With a fit to the RPA's screening (on r2SCAN's bands), we obtain for Be2Pb2AsP3 in C2 a reciprocal screening length of 1.21 Å⁻¹.